Computed values

Compound; Symmetry; System; Functional; Remark; Result
In-Zn-O in the amorphous phase (In:Zn at. ratio 1:2); -; "O atom (bonded to 2 In and 2 Zn; 2.77 Å from the defect) at an O vacancy holding two H (charge 0; as two H on metals; the missing O was bonded to 1 In and 3 Zn; nearest metals Zn at 1.9 Å, Zn at 2.0 Å, In at 2.1 Å, Zn at 2.7 Å and Zn at 2.9 Å)"; r2SCAN; "such values missed their lab check; a learned potential made the glass; the sign means little, as η is near 1"; "quadrupole coupling C_Q of ¹⁷O 2.78 MHz; field-gradient asymmetry η 0.98"
N on O's site with added H near the interface of amorphous Al2O3 on amorphous InGaZnO4; -; 2.7 Å into the amorphous InGaZnO4 from interface 2; TASK; "one site in one model; the glass itself may hold the carrier; the passivant doesn't stay bonded at the defect; a nearby site is lower; a lower state of another sort isn't counted; includes a wider rearrangement of the stack; an unsure charge correction; its depth differs with its charge; the same calculation in HSE06 missed its lab check"; transition level above valence band of amorphous InGaZnO4 (+6/+3) 0.64 eV
alpha-Al2O3; R-3c; As on Al's site, net spin 0 μB at charge +2 and 1 μB at charge +1; r2SCAN; "one charge is never the lowest (negative U); such values missed their lab check"; "emission width at 0 K (electron capture at charge +2) 0.95 eV; emission width at 0 K (hole capture at charge +1) 0.80 eV"
CH3CH(CH3)OH* decomposition to CH3CH(CH2)OH* and H* on the (111) face of rhodium carrying 1.9 acetylacetonate groups per square nanometer; -; 1.57 nm² cell, acac: acetylacetonate; harmonic transition-state theory on optB88-vdW//rev-vdW-DF2; "the same calculation in rev-vdW-DF2 missed its lab check on clean surfaces' barriers; any barrier to entering the layer is left out; may be too fast, as any rise to the separated fragments isn't counted"; log10 of the reaction probability per collision from the gas (300 °C, if the layer doesn't block it) -1.1
VSi2; P6222; bound O–vacancy pair, with the vacancy on the V site,, nearest neighbors of O: 3 Si; PBEsol on rescaled r2SCAN geometries; not checked against measurements; "binding energy of interstitial O to the vacancy (positive if they attract, without zero-point energy) 1.81 eV; binding energy of interstitial O to the vacancy (positive if they attract, with zero-point energy from r2SCAN) 1.84 eV"
the gas-phase dissociative electron attachment e⁻ + CF3CHFCF3 → CF3CHCF3 + F⁻; -; parent molecule: 1,1,1,2,3,3,3-heptafluoropropane; CCSD(T)//ωB97X-D3(BJ); not checked against measurements; thermochemical threshold energy at 0 K 1.31 eV
dissociation of adsorbed AlCl3 into adsorbed AlCl2 and Cl on Al/Sc-terminated Al3Sc(111) with 7.7 preadsorbed Br atoms per nm²; -; 1.16 nm² of surface per periodic cell; harmonic transition-state theory on optB88-vdW//rev-vdW-DF2; "the same calculation in rev-vdW-DF2 missed its lab check on clean surfaces' barriers; the saddle has no imaginary mode on a rigid slab; may be too fast, as any rise to the separated fragments isn't counted"; "log10 of the forward rate constant in s⁻¹ (200 °C) -2.3; log10 of the forward rate constant in s⁻¹ (300 °C) 0.2; log10 of the forward rate constant in s⁻¹ (400 °C) 1.9; log10 of the reaction probability per collision from the gas (300 °C, if the layer doesn't block it) -9.9"
α-cristobalite SiO2(101) at a hydroxyl coverage of 4.9 nm⁻² (one OH per silanol Si); -; "reaction Zr-O-H* + SiH3(NiPr2) → Zr-O-SiH3* + HNiPr2 (next cycle's ligand exchange; following O-H* + ZrCl4 → O-ZrCl3* + HCl and then O-ZrCl3* + H2O → O-ZrCl2(OH)* + HCl and then O-ZrCl2(OH)* + H2O → O-ZrCl(OH)2* + HCl and then O-ZrCl(OH)2* + H2O → O-Zr(OH)3* + HCl; the grafted Zr is bonded to one O and one OH of the surface), calculated in a cell of 1.63 square nanometers"; rev-vdW-DF2//r2SCAN+rVV10; not checked against measurements; "adsorption energy before reaction (negative if bound) -0.94 eV; reaction energy (from the separated reactants to the separated products) -0.74 eV"
an α-In2Se3-type monolayer of In2SSe2 (S-In-Se-In-Se from the bottom); -; the polar form is the one with its fourfold metal below, in the reversed form with its fourfold metal above, on the polar form's lattice; r2SCAN+rVV10; not checked against measurements; "In-S distance (In with 6 neighbors) 2.57 Å; In-Se distance (In with 6 neighbors) 2.86 Å; shortest In-Se distance (In with 4 neighbors) 2.50 Å; longest In-Se distance (In with 4 neighbors) 2.62 Å"
Ga-Zn-O in the amorphous phase (Ga:Zn at. ratio 2:1); -; "O atom (bonded to 1 Ga and 2 Zn; 3.21 Å from the defect) at interstitial H (charge -1; as a hydroxyl; nearest metals Zn at 2.3 Å, Ga at 2.4 Å, Ga at 2.5 Å, Ga at 2.7 Å and Ga at 2.8 Å)"; r2SCAN; "such values missed their lab check; a learned potential made the glass; metals trap two of the electrons; includes a lasting rearrangement of the glass"; "quadrupole coupling C_Q of ¹⁷O 4.46 MHz; field-gradient asymmetry η 0.66"
gas-phase dissociation Te(NH2)(NHtBu)⁺ → Te(NHtBu) + NH2⁺; -; -; ωB97M-V//ωB97X-D3(BJ); "not checked against measurements; the ion is at best metastable"; dissociation energy at 0 K 6.09 eV
Cu; Fm-3m; cleavage through a sheet of Cd on Cu sites in the (100) plane, 3.92 Cd per nm² or 1 per 4 primitive cells of the plane, neutral cell, cut between atomic planes 1.79 Å apart, with Cd on the relaxed surface after cleaving; r2SCAN; -; work function (of the face with Cd) 4.37 eV